First-principles data

* sodium gold antimonide (NaAuSb) (F-43m): r²SCAN ΔH_f -0.35 eV/atom
* Sr2BiInO6 (R-3): rev-vdW-DF2 ΔH_f -2.07 eV/atom